Formula  Symmetry  System  Method  Remark  Result
Si(100)-(2×1), with one Cl on each dimer atom, after 6.8 exchanges per nm² of Cl for F  -  one impact of a neutral 25 eV Ar atom, incident along the normal, on a line that passes 1.31 Å from Si 2.5 Å below the top and 0.63 Å from Si 3.8 Å below the top, slab at 0 K  RPBE on r²SCAN geometries  not checked against measurements; not converged with the k-mesh; one trajectory, not a mean  permanent energy change from the Ar impact (relaxed slab with the Ar and any ejected species at rest, vs. untouched slab and free projectile) 7.71 eV
AlClI₃* on Al/Cu-terminated η2-CuAl(001), Miller indices in the b < c < a setting  -  -  optB88-vdW//rev-vdW-DF2  the same calculation in rev-vdW-DF2 missed its lab check  energy of formation from Al(s), HCl(g), HI(g) and H₂(g) -7.38 eV
the reaction Ir(CH2CHCHCH2)(Cp)* → Ir(CH2CHCCH2)(Cp)* + H* on Ir(211) precovered with 5.5 H per nm²  -  1.82 nm² cell  r²SCAN+rVV10//rev-vdW-DF2  the same calculation in rev-vdW-DF2 missed its lab check on clean surfaces' barriers  activation barrier relative to the adsorbed reactant 0.82 eV; transition-state energy relative to the gas-phase reactant -3.03 eV
bare rutile SnO₂(110)  -  ordered monolayer of the alcohol C10H5F17O (R-OH → RO* + H*, R = 1H,1H,2H,2H-perfluorodecyl, H* on a surface anion)  rev-vdW-DF2  this kind of calculation missed its lab check; sensitive to the slab's thickness  most stable coverage by energy per molecule (among 1.86, 2.33 and 3.11) 1.86 molecules/nm²
GaAs  F-43m  Fe on Ga's site at the antiphase boundary on (110), after sliding sideways from the ideal structure, charge 0  PBEsol on r²SCAN geometries  not checked against measurements; the guest's magnetic state differs between sites  E_seg at the site nearest the fault plane, negative for binding -0.070 eV
amorphous phase of In-Ga-Zn-O with 5:1:3 cation stoichiometry  -  O atom (neighbours Ga at 1.89 Å (which has 4 O), Zn at 1.92 Å (4 O), Zn at 2.04 Å (4 O); 3.27 Å from the defect) at interstitial H (charge -1; as H on metal; nearest metals In at 1.8 Å, In at 1.9 Å, Zn at 2.7 Å, Zn at 3.4 Å and In at 3.4 Å)  HSE06 on r²SCAN geometries  such values missed their lab check; a learned potential made the glass; usually not the lowest form at this charge; includes a lasting rearrangement of the glass  NQCC C_Q for ¹⁷O 4.26 MHz; asymmetry ηQ of the quadrupole coupling tensor 0.48
unfunctionalized MgO(100)  -  ordered monolayer of the amine C10H6F17N (R-NH2 → RNH2*, R = 1H,1H,2H,2H-perfluorodecyl), 2.84 × 10¹⁴ molecules/cm², 1 per cell  BEEF-vdW on rev-vdW-DF2 geometries  this kind of calculation missed its lab check; such changes were mostly too negative  coating-induced work function change Δφ from the vacuum level shift under flat-band conditions -0.50 eV
gaseous SrCl2  -  name: strontium dichloride  binary-encounter-Bethe (BEB) theory on G0W0 levels//ωB97X-D3(BJ)  not checked against measurements  electron-impact total ionization cross section (TICS) at 12 eV 0.918 Å²; electron-impact total ionization cross section (TICS) at 15 eV 3.28 Å²; electron-impact total ionization cross section (TICS) at 20 eV 6.26 Å²; electron-impact total ionization cross section (TICS) at 30 eV 9.60 Å²; electron-impact total ionization cross section (TICS) at 50 eV 11.6 Å²; electron-impact total ionization cross section (TICS) at 70 eV 11.5 Å²